DFT results

Task: estimate the PBEsol on r²SCAN geometries result for Si impurity in ZrC [Fm3̄m] (rich limits set by the pure elements or spontaneous vacancies, ignoring other compounds) (remark: the same calculation in r2SCAN missed its lab check).
Answer: equilibrium activation energy of diffusion by C vacancies, from its most stable site (Zr-rich) 2.44 eV and equilibrium activation energy of diffusion by C vacancies, from its most stable site (C-rich) 3.41 eV

Q: What does optB86b-vdW on r²SCAN geometries give for dissolved Pd in MoC [P-6m2] (rich limits set by the pure elements or spontaneous vacancies, ignoring other compounds) (remark: the same calculation in r2SCAN missed its lab check; this route is in doubt)?
A: The equilibrium activation energy of diffusion by C vacancies, from its most stable site (Mo-rich) is 6.92 eV and the equilibrium activation energy of diffusion by C vacancies, from its most stable site (C-rich) is 8.27 eV.